[r2SCAN with HSE06 band edges] β-La2WO6, Mg_{La}, Wyckoff position 4a at (0.24, 0.05, 0.17), chemical potentials most favourable to the defect: defect formation energy of the +1 charge state for EF at the valence band edge = 0.31 eV, defect formation energy of the -1 charge state for EF at the valence band edge = 3.20 eV